crystal, space group, theory, remark, ΔH_mix relative to BaZrO3 (Pm-3m) and BaTiO3 (Pm-3m) [meV/atom]
Ba2ZrTiO6, Fm-3m, PBEsol, doubtful: it includes the strain energy of another functional's geometry, -3.441